Calculated properties

| formula | space group | case | method | remark | highest optical phonon frequency at Γ [cm⁻¹] |
|---|---|---|---|---|---|
| Sn3Pb3S2Se4 | P-3m1 | +0.75% [1-100] uniaxial strain | SG4 | without LO-TO splitting | 225 |
| RhBr3 | C2/m | under 4 GPa pressure | DFT (LDA) | without LO-TO splitting | 279 |